Q: What does HSE06+D3(BJ) give for monoclinic NbW2S3TeSe2 (#8) (remark: doubtful: it includes the strain energy of another functional's geometry)?
A: The energy of mixing from NbW2S3Te3 and NbW2S3Se3 in the Cm structure is 1.526 meV/atom.